When the tetragonal Bi2O2Te (103)/monoclinic TiS3 (10-1) heterointerface is calculated with r²SCAN+rVV10 with HSE06 band edges, the valence offset (film less substrate) is 0.583 eV and the conduction offset (film less substrate) is -0.302 eV.

When P42/nmc HfO2(001) on I-42d MgSiAs2(001) is calculated with r²SCAN+rVV10 with HSE06 band edges, the valence offset (film less substrate) is -3.51 eV and the conduction offset (film less substrate) is 1.03 eV.

We ran r²SCAN+rVV10 with HSE06 band edges on the rhombohedral Bi2Te3 (0001)/rhombohedral KPrO2 (10-14) heterointerface, fit 2 (remark: 4f levels left out) and found that its valence offset (film less substrate) is 0.531 eV and its conduction offset (film less substrate) is -4.23 eV.

We ran r²SCAN+rVV10 on a tetragonal TiAl (101)/fcc Au (111) junction and found that its work of separation is 3.58 J/m², its shortest distance across is 2.70 Å and its contact potential is -0.744 eV.

We ran r2SCAN meta-GGA on BaPbF4 (space group P4/mmm) and found that its bulk modulus is 69 GPa.

When the fcc Pb (111)/rhombohedral ZnTiO3 (0001) interface, fit 3 is calculated with r²SCAN+rVV10 with HSE06 band edges (remark: this method failed a lab check: a barrier's change between two metals on one substrate), the electron barrier is 1.75 eV and the hole barrier is 3.01 eV.

We ran r²SCAN+rVV10 on a cubic YZn (110)/orthorhombic TiGe2 (010) junction, fit 3 and found that its work of separation is 2.17 J/m², its shortest distance across is 2.44 Å and its contact potential is -0.875 eV.

We ran r²SCAN+rVV10 with HSE06 band edges on the fcc Pt (111)/rhombohedral AlF3 (01-12) interface, fit 4 (remark: this method failed a lab check: a barrier's change between two metals on one substrate) and found that its electron barrier is 2.60 eV and its hole barrier is 8.15 eV.

When a cubic SrTiO3 (100)/orthorhombic PtF4 (010) junction is calculated with r²SCAN+rVV10, the shortest distance across is 2.51 Å.

We ran r2SCAN meta-GGA on Ni6GeSi (space group P4/mmm) and found that its volume is 10.7 Å³/atom.

We ran r²SCAN+rVV10 with HSE06 band edges on Mo (110) deposited on fluorite-type BaF2 (110) and found that its electron barrier is 2.70 eV.

When a trigonal PtSe2 (0001)/tetragonal MnAl (001) junction is calculated with r²SCAN+rVV10, the work of separation is 1.52 J/m², the shortest distance across is 2.36 Å and the contact potential is 1.12 eV.